Computed values

When the (0001) surface of In2Se (space group P-3m1) (11.1 Å film) is calculated with r²SCAN, the calculated band gap is 0.00 eV.

We ran HSE on CaHg2 (11-20) (space group P6/mmm) (film thickness 4.9 Å) and found that its calculated band gap is 0.00 eV.

When VCu2 (space group P6/mmm) is calculated with optB86b-vdW, the calculated band gap is 0.00 eV.

We ran r²SCAN on Ti6Ga2C (111) (space group Fm-3m) (film thickness 14.0 Å) and found that its calculated band gap is 0.00 eV.

We ran HSE on SrCuGa2Al (100) (space group I-4m2) (film thickness 8.4 Å) and found that its calculated band gap is 0.00 eV.

We ran r²SCAN+rVV10 on ordered PbSnSTe0.75Se0.25 (space group Cm) (remark: doubtful: the cells may differ in a second way, such as a distortion that only some of them made, so their differences needn't come from the stated change) and found that its calculated band gap is 0.54 eV.

We ran TASK on silver metaborate (110) (space group I-42d) (film thickness 4.9 Å) and found that its calculated band gap is 2.75 eV.

In experiments on KIO3 (P1), the optical gap is 4.02 eV (single crystal, 298 K, optical absorption edge). We ran evGW0@r²SCAN on potassium iodate (space group Pmn21) and found that its calculated band gap is 4.36 eV.